## Mo (space group Im$\bar{3}$m), pair of nitrogen and oxygen interstitials, 108-site supercell, pair separation 2.86 Å, 1 common host neighbor, N coordinated by 6 Mo and O by 5 Mo
r2SCAN meta-GGA results
V$_{rel}$(pair) − ΣV_rel(isolated defects): -0.4 Å^3
maximum host-atom displacement: 0.41 Å
Bader charge on N: -1.50 e
shortest nitrogen-molybdenum distance: 1.96 Å
Bader charge on O: -1.26 e
shortest oxygen-molybdenum distance: 1.96 Å

## Cu (space group Fm-3m), Ag-N pair (Ag on Cu's site and interstitial N), 108-site supercell, 2.20 Å apart, sharing 4 host neighbours, N beside 5 Cu
r2SCAN meta-GGA results
V$_{rel}$(pair) − ΣV_rel(isolated defects): 0.6 Å^3
maximum host-atom displacement: 0.28 Å
Bader charge on Ag: -0.02 e
shortest silver-copper distance: 2.53 Å
offset Δr(Ag) from the lattice site: 0.19 Å
Bader charge on N: -1.17 e